CaScCuSe3 (P21/m), (010) surface, 7.7 Å film by DFT-HSE06 => calculated band gap Eg 2.44 eV
Pb2O3 (dilead trioxide), (001) surface slab, t ≈ 9 Å, outermost Pb atoms replaced with Sn by DFT-r2SCAN => calculated band gap Eg 0.95 eV
Co1 Mo1 P2(10-10) (P6_3/mmc), t_film = 14.2 Å by DFT-HSE06 => calculated band gap Eg 0.00 eV
Co1 Fe1 Ge2 Sc1(100) (I-4m2), t_film = 3.9 Å by PBEsol+DMFT => calculated band gap Eg 0.00 eV